{"formula": "Au2NiPd3Ta2", "sg": "No. 21", "xc": "SevenNet-0 (machine-learned potential)", "Hill-averaged shear modulus GH [GPa]": 46.73, "E_VRH [GPa]": 130.5, "largest normal-mode wavenumber at the simulation cell's Brillouin-zone center [cm⁻¹]": 188.3, "E_mix (ref. TaPd2Au and TaNi2Au, both I4/mmm) [meV per atom]": 13.98, "VRH Poisson's ratio": 0.396, "polycrystalline P-wave velocity [km/s]": 4.274}
{"formula": "Au2CuSc3", "sg": "No. 164", "xc": "PET-OMAD-S (machine-learned potential)", "Hill-averaged shear modulus GH [GPa]": 38.46, "E_VRH [GPa]": 102.6, "elastic constant C11 [GPa]": 165.8, "elastic constant C12 [GPa]": 78.56, "elastic constant C13 [GPa]": 68.68, "elastic constant C33 [GPa]": 165.6}